## Al(Me-amd)(C2H5)2 on Al3Sc(111) terminated by both Al and Sc, Me-amd: N,N'-dimethylacetamidinate
rev-vdW-DF2 results
shortest bond between an Al atom of the adsorbate and an Al atom of the surface: 2.77 angstrom
shortest interfacial Al–Sc bond, adsorbate Al to surface Sc: 3.10 angstrom
shortest interfacial N–Al bond, adsorbate N to surface Al: 2.00 angstrom
shortest interfacial N–Sc bond, adsorbate N to surface Sc: 2.40 angstrom
length of the Al–C bond in the adsorbed state: 2.02 angstrom
longest C-C bond length in the adsorbate: 1.53 angstrom

## Al(N(CH3)3) adsorbed on Al-terminated θ-CuAl2(001)
rev-vdW-DF2 results
shortest bond between an Al atom of the adsorbate and an Al atom of the surface: 2.65 angstrom
shortest interfacial Al–Cu bond, adsorbate Al to surface Cu: 2.72 angstrom
length of the Al–N bond in the adsorbed state: 2.14 angstrom
length of the C–N bond in the adsorbed state: 1.48 angstrom